Computed values

HSE06-D3(BJ)//r²SCAN+rVV10 with a ωB97M-V cluster correction run on (101) face of α-cristobalite (SiO2) bearing 4.9 single silanols (≡Si–OH) per square nanometre, reaction O-AlMe(OiPr)* + NH3 → O-AlMe(NH2)* + iPrOH (co-reactant's ligand exchange; following O-H* + AlMe2(OiPr) → O-AlMe(OiPr)* + CH4; the grafted Al is bonded to one O and one OH of the surface), computational cell spanning 1.63 nm^2 (remark: not checked against measurements; includes a rearrangement of the surface) finished: adsorption energy prior to reaction (negative values indicate binding) = -0.79 eV
rev-vdW-DF2//r²SCAN+rVV10 run on H-terminated Si(110) except at the reaction site, reaction Si3H8(g) → SiH(SiH3)2* + H* (dissociative adsorption) at two top atoms that face each other across a trough (bare Si and bare Si), 1.25 nm² simulation cell (remark: not checked against measurements) finished: adsorption energy prior to reaction, negative for binding = -0.54 eV, product energy referenced to the separated reactants = -2.58 eV
rev-vdW-DF2//r²SCAN+rVV10 run on Si0.5Ge0.5(100)-p(2×2) buckled-dimer surface, no adsorbates, etch step CH3F(g) → CH3 (on 1 Ge) + F (on 1 Si) (CH3F breaking its C-F bond), lateral cell size: 1.22 nm² (remark: not checked against measurements; one random arrangement of the alloy) finished: pre-reaction adsorption energy (negative = favorable) = -0.34 eV, relative energy of the product (separated reactants = 0) = -2.75 eV
RPBE//r²SCAN+rVV10 run on β-Si3N4(0001) with 6.0 NH2 and 6.0 NH per nm², reaction B-N-H* + Ti(NMe2)4 → B-N-Ti(NMe2)3* + HNMe2 (next cycle's ligand exchange; following N-H* + BCl3 → N-BCl2* + HCl and then N-BCl2* + NH3 → N-BCl(NH2)* + HCl and then N-BCl(NH2)* + NH3 → N-B(NH2)2* + HCl; the grafted B is bonded to one NH of the surface), 1.50 nm² cell (remark: not checked against measurements) finished: adsorption energy prior to reaction (negative values indicate binding) = 0.43 eV, energy of the separated products relative to the separated reactants = 0.28 eV, energy of the adsorbed products relative to the separated reactants, prior to desorption = 0.54 eV, desorption energy E_des of the gaseous product = -0.26 eV